Crystal, Symmetry, Theory, Remark, Result
CuNiO(SO4), C2/c, r2SCAN+U, -, crystallographic density Dx 4.48 g/cm3; energy relative to competing phases 75 meV/atom
C5H3NCl4, Cm, r2SCAN+D4, -, volume 17 Å³ per atom
NiFe4Ti3O12, P1, r2SCAN+U, -, crystallographic density Dx 4.95 g/cm3
RbWF7, R3, PBE, -, calculated VBM–CBM gap 4.3 eV
PaAu2Ge2, C2/m, r2SCAN, the magnetic order is undecided, net magnetic moment μ 0.2 μB/atom
KLu3Au2O6, R-3m, PBE, -, volume 16 Å³ per atom
CoCr2Br6, Pnn2, r2SCAN+U+rVV10, -, E_form -0.8 eV per atom
Cr2S3, R-3c, a test of r2SCAN's magnetic order (no splitting calculated), -, average altermagnetic spin splitting (HSE06) 0.000 eV